DFT results

amorphous In-Ga-Zn oxide (In:Ga:Zn = 1:4:1), O atom (bonded to 1 In, 1 Ga and 2 Zn; 3.85 Å from the defect) at an O vacancy holding two H (charge +2; as one H on metal and a hydroxyl; the missing O was bonded to 3 Ga; nearest metals Ga at 1.5 Å, Zn at 2.9 Å, Ga at 3.0 Å, Ga at 3.0 Å and Ga at 3.0 Å)
functional: DFT-r2SCAN
remark: such values missed their lab check; a learned potential made the glass; includes a lasting rearrangement of the glass
NQCC C_Q for ¹⁷O: -2.53 MHz
EFG asymmetry parameter η: 0.83

amorphous In-Ga-Zn oxide (In:Ga:Zn = 1:3:2), O atom (bonded to 1 In, 1 Ga and 1 Zn at 1.83 to 2.14 Å), defect-free, quenched sample 6
functional: LAK on r2SCAN geometries
remark: such values missed their lab check; a learned potential made the glass
NQCC C_Q for ¹⁷O: 4.69 MHz

amorphous Ga-Zn oxide (Ga:Zn = 2:1), O atom (bonded to 2 Ga and 1 Zn; 3.11 Å from the defect) at an O vacancy (charge 0; the missing O was bonded to 2 Ga and 1 Zn; nearest metals Ga at 1.7 Å, Zn at 1.7 Å, Ga at 2.4 Å, Ga at 3.2 Å and Ga at 3.5 Å)
functional: HSE06 on r2SCAN geometries
remark: such values missed their lab check; a learned potential made the glass
NQCC C_Q for ¹⁷O: 6.24 MHz

amorphous In-Zn oxide (In:Zn = 1:2), O atom (neighbours Zn at 1.93 Å (which has 4 O), Zn at 2.02 Å (4 O), In at 2.18 Å (6 O), In at 2.29 Å (4 O); 3.2 Å from the defect) at an O vacancy holding one H (charge -1; as H on metal; the missing O was bonded to 2 In and 2 Zn; nearest metals Zn at 1.9 Å, In at 2.1 Å, In at 2.3 Å, Zn at 2.7 Å and Zn at 3.2 Å)
functional: LAK on r2SCAN geometries
remark: such values missed their lab check; a learned potential made the glass; it may ionize in a larger cell; metals trap two of the electrons, and in HSE06 such forms are almost never as stable as charge +1
NQCC C_Q for ¹⁷O: 2.81 MHz
EFG asymmetry parameter η: 0.26

gallium zinc oxide (amorphous, 5 Ga per 1 Zn), O atom (bonded to 3 Ga; 3.08 Å from the defect) at interstitial H (charge +1; as a hydroxyl; nearest metals Ga at 2.4 Å, Ga at 2.4 Å, Ga at 2.6 Å, Zn at 2.7 Å and Zn at 3.1 Å)
functional: DFT-r2SCAN
remark: such values missed their lab check; a learned potential made the glass
NQCC C_Q for ¹⁷O: 4.25 MHz
EFG asymmetry parameter η: 0.28

indium gallium oxide (amorphous, 3 In per 1 Ga), O atom (bonded to 2 In and 1 Ga; 2.25 Å from the defect) at an O vacancy holding one H (charge -1; as H on metal; the missing O was bonded to 3 In and 1 Ga; nearest metals In at 1.9 Å, In at 2.0 Å, Ga at 2.1 Å, In at 2.7 Å and Ga at 3.7 Å)
functional: HSE06 on r2SCAN geometries
remark: such values missed their lab check; a learned potential made the glass; it may ionize in a larger cell; metals trap two of the electrons, and in HSE06 such forms are almost never as stable as charge +1
NQCC C_Q for ¹⁷O: 6.40 MHz

amorphous In-Ga oxide (In:Ga = 1:2), O atom (bonded to 1 In and 2 Ga; 2.78 Å from the defect) at an O vacancy (charge 0; the missing O was bonded to 1 In and 3 Ga; nearest metals Ga at 1.6 Å, Ga at 1.7 Å, Ga at 2.3 Å, In at 2.7 Å and Ga at 3.2 Å)
functional: DFT-r2SCAN
remark: such values missed their lab check; a learned potential made the glass
NQCC C_Q for ¹⁷O: 5.60 MHz
EFG asymmetry parameter η: 0.48

indium gallium oxide (amorphous, 1 In per 5 Ga), O atom (bonded to 3 Ga; 2.20 Å from the defect) at an O vacancy (charge 0; the missing O was bonded to 1 In and 2 Ga; nearest metals Ga at 1.5 Å, In at 1.8 Å, Ga at 2.3 Å, Ga at 3.2 Å and Ga at 3.4 Å)
functional: HSE06 on r2SCAN geometries
remark: such values missed their lab check; a learned potential made the glass
NQCC C_Q for ¹⁷O: 5.20 MHz

indium gallium oxide (amorphous, 2 In per 1 Ga), O atom (bonded to 2 In and 1 Ga; to 3 In and 1 Ga without the defect; 2.19 Å from the defect) at interstitial H (charge -1; as a hydroxyl; nearest metals In at 2.6 Å, In at 2.6 Å, Ga at 2.8 Å, Ga at 2.9 Å and In at 2.9 Å)
functional: HSE06 on r2SCAN geometries
remark: such values missed their lab check; a learned potential made the glass; it may ionize in a larger cell; metals trap two of the electrons, and in HSE06 such forms are almost never as stable as charge +1; includes a lasting rearrangement of the glass
NQCC C_Q for ¹⁷O: 4.49 MHz

amorphous oxide with a metal composition of In:Ga:Zn = 4:1:1, O atom (bonded to 4 In; 3.93 Å from the defect) at an O vacancy holding two H (charge 0; as two H on metals; the missing O was bonded to 4 In; nearest metals In at 2.1 Å, In at 2.2 Å, In at 2.3 Å, In at 2.4 Å and Ga at 3.2 Å)
functional: LAK on r2SCAN geometries
remark: such values missed their lab check; a learned potential made the glass; the sign means little, as η is near 1
NQCC C_Q for ¹⁷O: -1.80 MHz

gallium zinc oxide (amorphous, 1 Ga per 2 Zn), O atom (bonded to 2 Ga and 1 Zn at 1.80 to 1.96 Å), pristine, quenched model 7
functional: r2SCAN with semicore states
remark: such values missed their lab check; a learned potential made the glass
NQCC C_Q for ¹⁷O: 5.37 MHz

amorphous oxide with a metal composition of In:Ga:Zn = 3:1:1, O atom (bonded to 3 In and 1 Ga; 3.69 Å from the defect) at interstitial H (charge +1; as a hydroxyl; nearest metals Zn at 2.2 Å, In at 2.4 Å, In at 2.6 Å, Ga at 2.6 Å and In at 2.9 Å)
functional: LAK on r2SCAN geometries
remark: such values missed their lab check; a learned potential made the glass
NQCC C_Q for ¹⁷O: 2.94 MHz

indium zinc oxide (amorphous, 1 In per 1 Zn), O atom (bonded to 3 In and 1 Zn; 3.02 Å from the defect) at interstitial H (charge -1; as a hydroxyl; nearest metals Zn at 2.5 Å, Zn at 2.5 Å, In at 2.6 Å, In at 2.9 Å and In at 3.1 Å)
functional: HSE06 on r2SCAN geometries
remark: such values missed their lab check; a learned potential made the glass; it may ionize in a larger cell; metals trap two of the electrons, and in HSE06 such forms are almost never as stable as charge +1; includes a lasting rearrangement of the glass
NQCC C_Q for ¹⁷O: -2.11 MHz

amorphous oxide with a metal composition of In:Ga:Zn = 2:1:2, O atom (bonded to 2 In, 1 Ga and 1 Zn; 3.55 Å from the defect) at interstitial H (charge -1; as a hydroxyl; nearest metals Ga at 2.3 Å, Ga at 2.5 Å, Ga at 2.6 Å, Zn at 2.6 Å and In at 2.6 Å)
functional: DFT-r2SCAN
remark: such values missed their lab check; a learned potential made the glass; metals trap two of the electrons, and in HSE06 such forms are almost never as stable as charge +1; includes a lasting rearrangement of the glass
NQCC C_Q for ¹⁷O: 1.92 MHz
EFG asymmetry parameter η: 0.81

amorphous form of Ga$_2$O$_3$, O atom (bonded to 3 Ga at 1.83 to 1.98 Å) (the lower in coupling of 2 such), pristine, quenched model 8
functional: LAK on r2SCAN geometries
remark: such values missed their lab check; a learned potential made the glass
NQCC C_Q for ¹⁷O: 3.99 MHz

amorphous In-Ga oxide (In:Ga = 1:1), O atom (bonded to 2 In and 1 Ga; to 1 In and 2 Ga without the defect; 2.62 Å from the defect) at interstitial H (charge +1; as a hydroxyl; nearest metals In at 2.5 Å, In at 2.6 Å, In at 2.7 Å, Ga at 2.8 Å and Ga at 2.8 Å)
functional: DFT-r2SCAN
remark: such values missed their lab check; a learned potential made the glass; includes a lasting rearrangement of the glass
NQCC C_Q for ¹⁷O: 5.20 MHz
EFG asymmetry parameter η: 0.40